| Compound | Space group | System | Theory | Remark | Result |
|---|---|---|---|---|---|
| theta-Al2O3 | - | oxygen divacancy (V_O–V_O), charge -1, spin 1/2, on the O site with 3 Al at a mean 1.83 Å and the O site with 3 Al at a mean 1.79 Å, about C1 symmetry, nucleus: O with 4 Al at 1.79 to 2.07 Å, 2.07 Å from the atom with the most spin | DD-PBE0 on HSE06 geometries | - | ¹⁷O A_iso -38.4 MHz; anisotropic part b of the ¹⁷O hyperfine interaction (A∥ = a_iso + 2b) -4.63 MHz; ¹⁷O nuclear quadrupole coupling e²Qq/h -1.71 MHz; atomic spin population (Voronoi partitioning) 0.034 electrons |
| monoclinic ZrO2 | P21/c | substitutional chromium impurity at the zirconium site, charge 0, spin 1, about C1 symmetry, nucleus: O with 1 Cr at 1.80 Å and 2 Zr at 2.15 to 2.20 Å, 1.8 Å from the atom with the most spin | HSE06 | - | ¹⁷O A_iso 5.46 MHz; anisotropic part b of the ¹⁷O hyperfine interaction (A∥ = a_iso + 2b) -5.98 MHz; ¹⁷O nuclear quadrupole coupling e²Qq/h -3.20 MHz; quadrupolar asymmetry parameter η_Q 0.50; atomic spin population (Voronoi partitioning) -0.028 electrons; s-orbital spin population in the atom's PAW sphere -0.002 electrons |
| rock-salt MgO | - | sodium-vacancy pair (Na_Mg–V_Mg), charge -1, spin 1, about C2v symmetry, nucleus: O with 6 Mg at 2.09 to 2.16 Å, 2.78 Å from the atom with the most spin, mean of 2 alike | PBEsol on HSE06 geometries | - | ¹⁷O A_iso -2.49 MHz; anisotropic part b of the ¹⁷O hyperfine interaction (A∥ = a_iso + 2b) -6.24 MHz; ¹⁷O nuclear quadrupole coupling e²Qq/h -1.18 MHz; atomic spin population (Voronoi partitioning) 0.079 electrons |
| C-type Y2O3 | - | silicon-vacancy pair (Si_Y–V_Y), charge -1, spin 1/2, on the Y site with 6 O at a mean 2.28 Å and the Y site with 6 O at a mean 2.28 Å, about C1 symmetry, nucleus: O with 4 Y at 2.21 to 2.33 Å, 2.78 Å from the atom with the most spin | r²SCAN on HSE06 geometries | this charge is never the stable one; in a test radical the isotropic part was over 25% off the all-electron value | ¹⁷O A_iso -13.6 MHz; anisotropic part b of the ¹⁷O hyperfine interaction (A∥ = a_iso + 2b) -8.99 MHz |
| o-HfO2 | Pca21 | carbon-fluorine pair (C_O–F_O), charge +2, spin 1/2, on the O site with 3 Hf at a mean 2.10 Å and the O site with 3 Hf at a mean 2.10 Å, about C1 symmetry, nucleus: O with 1 C at 1.43 Å and 2 Hf at 2.06 to 2.19 Å, 1.43 Å from the atom with the most spin | HSE06 | the electron may be partly the host's own | ¹⁷O A_iso -17.1 MHz; anisotropic part b of the ¹⁷O hyperfine interaction (A∥ = a_iso + 2b) -23.1 MHz; ¹⁷O nuclear quadrupole coupling e²Qq/h -6.88 MHz; quadrupolar asymmetry parameter η_Q 0.52; atomic spin population (Voronoi partitioning) 0.131 electrons; s-orbital spin population in the atom's PAW sphere 0.003 electrons |
| beta-Ga2O3 | - | substitutional platinum impurity at the gallium site, charge 0, spin 1/2, on the Ga site with 6 O at a mean 2.00 Å, about C1 symmetry, nucleus: O with 2 Ga at 1.84 to 1.95 Å and 1 Pt at 2.02 Å, 2.02 Å from the atom with the most spin | HSE06 | - | ¹⁷O A_iso -12.3 MHz; anisotropic part b of the ¹⁷O hyperfine interaction (A∥ = a_iso + 2b) -3.03 MHz; ¹⁷O nuclear quadrupole coupling e²Qq/h 6.97 MHz; quadrupolar asymmetry parameter η_Q 0.52; atomic spin population (Voronoi partitioning) 0.015 electrons; s-orbital spin population in the atom's PAW sphere 0.001 electrons |
| anatase TiO2 | I41/amd | substitutional chromium impurity at the titanium site, charge 0, spin 1, about C2v symmetry, nucleus: O with 1 Cr at 1.77 Å and 2 Ti at 2.04 Å, 1.77 Å from the atom with the most spin | r²SCAN on HSE06 geometries | in a test radical the isotropic part was over 25% off the all-electron value | ¹⁷O A_iso 6.36 MHz; anisotropic part b of the ¹⁷O hyperfine interaction (A∥ = a_iso + 2b) 7.03 MHz |
| quartz (SiO2) | P3221 | sulfur-tin pair (S_O–Sn_Si), charge -1, spin 1/2, about C1 symmetry, nucleus: O with 2 Si at 1.61 Å, 3.33 Å from the atom with the most spin | DD-PBE0 on HSE06 geometries | - | ¹⁷O A_iso -18.9 MHz; anisotropic part b of the ¹⁷O hyperfine interaction (A∥ = a_iso + 2b) -1.80 MHz; ¹⁷O nuclear quadrupole coupling e²Qq/h -5.54 MHz; atomic spin population (Voronoi partitioning) 0.036 electrons |
| A-La2O3 | - | nitrogen-yttrium pair (N_O–Y_La), charge 0, spin 1/2, on the O site with 6 La at a mean 2.73 Å, about Cs symmetry, nucleus: O with 4 La at 2.36 to 2.40 Å, 3.1 Å from the atom with the most spin | PBEsol on HSE06 geometries | - | ¹⁷O A_iso -0.76 MHz; anisotropic part b of the ¹⁷O hyperfine interaction (A∥ = a_iso + 2b) -2.16 MHz; ¹⁷O nuclear quadrupole coupling e²Qq/h -0.27 MHz; atomic spin population (Voronoi partitioning) 0.014 electrons |
| ZrHfO4 | Pc | aluminum-scandium pair (Al_Zr–Sc_Hf), polar orthorhombic phase, Hf and Zr in alternate (001) planes, charge -1, spin 1/2, about C1 symmetry, nucleus: O with 1 Al at 1.94 Å, 1 Sc at 2.41 Å and 1 Zr at 2.41 Å, with the most spin | PBEsol on HSE06 geometries | this charge is never the stable one | ¹⁷O A_iso -28.7 MHz; anisotropic part b of the ¹⁷O hyperfine interaction (A∥ = a_iso + 2b) -98.8 MHz; ¹⁷O nuclear quadrupole coupling e²Qq/h -10.0 MHz; atomic spin population (Voronoi partitioning) 0.669 electrons |